Simulation summary

DFT (PBEsol) gives AgTa3O8 (Pmmn) an electron effective mass of 1.11 m0. DFT (PBEsol) predicts that BaSrHf2O6 (P4/mmm) (-2.4% uniaxial strain along [001]) has an electron effective mass of 0.45 m0. r²SCAN+rVV10 gives the tin mercury sulfide SnHgS₂ (R3m) (in the unit cell of PbHgS₂) an electron effective mass of 0.27 m0. DFT (PBE) predicts that the bismuth titanium oxide Bi₄Ti₃O₁₂ (C2/m) (under 8 GPa) has an electron effective mass of 0.61 m0. optB88-vdW predicts that La₂O₆SiZn (P4/mmm) has an electron effective mass of 0.63 m0. DFT-LDA gives Bi₄BrNO₄ (C2/m) an electron effective mass of 0.24 m0. RPBE predicts that Li2In2SiGe3O12 (P1) has an electron effective mass of 0.38 m0. optB88-vdW predicts that ordered Ga₀.₅Al₀.₅N (P3m1) has an electron effective mass of 0.24 m0. GLLB-SC gives the potassium copper arsenide K₃Cu₃As₂ (R3̄m) (+3% biaxial strain parallel to (0001), zero out-of-plane strain) (remark: doubtful) an electron effective mass of 0.52 m0. SCAN gives the tin nitride Sn₃N₄ (I4̄3d) an electron effective mass of 0.09 m0. PBEsol+D3(BJ) gives the mercury zinc telluride HgZn₅Te₆ (Pm) an electron effective mass of 0.06 m0. r2SCAN meta-GGA predicts that ordered ZnSn₀.₅Si₀.₂₅Ge₀.₂₅N₂ (P1) (-3% biaxial strain parallel to (001), zero out-of-plane strain) has an electron effective mass of 0.19 m0.